Calculated properties

We ran DFT-HSE06 on MgGa2ZnBa in I-4m2 and found that its near-Fermi-level density of states (DOS, window half-width ≈ 0.2 eV) is 0.382 states/eV per atom.
When SrSnPbTe3 in Imm2 (on the lattice of CaSnPbTe3) is calculated with DFT-r2SCAN, the computed VBM–CBM gap is 1.07 eV.
When Si7C in Pmm2 (+2.4% uniaxial strain along [010]) is calculated with mBEEF, the energy relative to the unstrained structure is 6.419 meV per atom and the uniaxial stress (tension positive) is 4.993 GPa.
We ran GFN1-xTB (tight binding) on GeSiC in Imm2 (+3% uniaxial strain parallel to [100]) (remark: doubtful: the gap is so narrow that the bands may be crossed or inverted) and found that its computed direct gap E_g,dir is 0.025 eV.
We ran TM on AuNaS2 in C2/m and found that its average electron effective mass is 0.28 m_0.
When ordered Ba0.5Ca0.5AgZn in P-3m1 is calculated with DFT-HSE06 (remark: without LO-TO splitting), the maximum zone-center phonon frequency (no LO-TO splitting) is 175 cm⁻¹.
When MgLaCd2 in Fm-3m is calculated with DFT-r2SCAN, the mean atomic volume is 25.6 Å³ per atom.
When Ge5SSeTe3 in Cm (+1% biaxial strain in the (001) plane) is calculated with DFT-r2SCAN (remark: without LO-TO splitting), the maximum zone-center phonon frequency (no LO-TO splitting) is 260 cm⁻¹.